Computed values

Task: estimate the r2SCAN result for a (110) slab of aluminum antimonide (AlSb) (remark: on (110), O next to Al, H to Sb).
Answer: barrier to splitting adsorbed H2O in r2SCAN 0.77 eV, transition-state energy for splitting H2O in r2SCAN -0.35 eV and energy of H2O's fragments side by side in r2SCAN -1.13 eV

Task: estimate the r2SCAN result for the (011) surface of MnRuAs2 (Pmn21) (remark: on the first side of (011), O next to Mn, H to As).
Answer: barrier to splitting adsorbed H2O in r2SCAN 0.76 eV, barrier to splitting gaseous H2O in r2SCAN 0.18 eV and transition-state energy for splitting H2O in r2SCAN 0.178 eV